Simulation summary

Within DFT (r2SCAN), MnTi2 [I4/mmm] is found to have a formation energy from the elements of -0.06 eV/atom.